Calculated properties

Crystal & System & Theory & Remark & Quadrupole coupling C_Q of ¹⁷O [MHz] \\
\hline
low-density amorphous InGaZnO$_{4}$ (4.75 g/cm³) & O atom (bonded to 2 In and 2 Ga; 3.05 Å from the defect) at an O vacancy (charge 0; the missing O was bonded to 3 In; nearest metals In at 1.7 Å, In at 1.9 Å, In at 2.0 Å, Zn at 3.1 Å and Zn at 3.4 Å) & HSE06 on r²SCAN geometries & such values missed their lab check; a learned potential made the glass; the sign means little, as η is near 1 & 1.93 \\